Simulation summary

| compound | method | remark | result |
|---|---|---|---|
| amorphous Si51Y19Mg18Al12 oxynitride with 18% N | r2SCAN+rVV10 | a learned potential made the glass | density 3.331 g/cc; Young's modulus E 113 GPa; average coordination number of the cations 4.65; mean bond length ⟨d⟩ 1.927 angstrom; energy of formation -2.81 eV/atom |
| glassy 21.8In₂O₃–19Ga₂O₃–38SiO₂–21.1GeO₂ (mol%) | r2SCAN with HSE06's shift | a learned potential made the glass | calculated Tauc gap 3.51 eV; refractive index n at λ = 633 nm 1.815 |
| glassy Al₀.₅₈Si₀.₄₂O₁.₁₄N₀.₃₈ | DFT-r2SCAN | a learned potential made the glass | static relative permittivity 7.66 |
| glassy 57.1TiO₂–14.9Ta₂O₅–23.8GeO₂–4.2Nb₂O₅ (mol%) | DFT-r2SCAN | a learned potential made the glass | static relative permittivity 18.7 |
| glassy 33.3In₂O₃–38.7SnO₂–28MgO (mol%) | r2SCAN+rVV10 | a learned potential made the glass | density 6.224 g/cc; Young's modulus E 114 GPa; average coordination number of the cations 5.52; mean bond length ⟨d⟩ 2.108 angstrom; energy of formation -1.96 eV/atom |
| amorphous As35Se65 | r2SCAN with HSE06's shift | a learned potential made the glass; this method failed a lab check: Tauc gap, between like materials | calculated Tauc gap 1.57 eV |
| glassy 45SnO₂–19.4Al₂O₃–18.6In₂O₃–17.1Ga₂O₃ (mol%) | DFT-r2SCAN | a learned potential made the glass | static relative permittivity 13.2 |
| glassy Hf₀.₆₈Zr₀.₁₇Al₀.₁Si₀.₀₅O₀.₇₈N₀.₇₈ | DFT-r2SCAN | a learned potential made the glass | static relative permittivity 23.4 |
| glassy Hf₀.₅₃La₀.₃₈Zr₀.₀₉O₀.₉₈₂N₀.₅₅₂ | DFT-r2SCAN | a learned potential made the glass | static relative permittivity 23.2 |
| glassy 36.5B₂O₃–22.2Na₂O–41.3SiO₂ (mol%) | r2SCAN+rVV10 | a learned potential made the glass | mean bond length ⟨d⟩ 1.828 angstrom; energy of formation -2.60 eV/atom |
| amorphous Co65Fe25B10 | DFT-r2SCAN | a learned potential made the glass | density 8.304 g/cc; mean number of nearest neighbours 12.5; mean bond length ⟨d⟩ 2.486 angstrom; energy of formation 0.0454 eV/atom |
| glassy 78HfO₂–12ZrO₂–10SiO₂ (mol%) | r2SCAN+rVV10 | a learned potential made the glass | density 8.163 g/cc; Young's modulus E 135 GPa; average coordination number of the cations 6.12; mean bond length ⟨d⟩ 2.072 angstrom; energy of formation -3.63 eV/atom |
| amorphous Zn80W20 oxide | r2SCAN+rVV10 | a learned potential made the glass | density 5.971 g/cc; Young's modulus E 68.7 GPa; average coordination number of the cations 4.44; mean bond length ⟨d⟩ 1.951 angstrom; energy of formation -1.78 eV/atom |
| glassy 53Al₂O₃–47B₂O₃ (mol%) | r2SCAN with HSE06's shift | a learned potential made the glass | calculated Tauc gap 6.71 eV; refractive index n at λ = 633 nm 1.589 |
| glassy Si₀.₇₉Al₀.₂₁O₀.₇₄N₀.₇₇ | r2SCAN+rVV10 | a learned potential made the glass | density 2.837 g/cc; Young's modulus E 173 GPa; average coordination number of the cations 4.04; mean bond length ⟨d⟩ 1.725 angstrom; energy of formation -1.96 eV/atom |
| glassy Ge₁₂Se₈₈ | r2SCAN with HSE06's shift | a learned potential made the glass | refractive index n at λ = 1550 nm 2.534 |